DFT results

Formula	Symmetry	Theory	Remark	MgGeO<sub>3</sub>–MgHfO<sub>3</sub> mixing energy (C2/m endmembers as reference) [meV/atom]
Mg<sub>2</sub>HfGeO<sub>6</sub>	Cm, #8	GGA-PBEsol	doubtful: the cell and its end members may not have kept one structure	40.33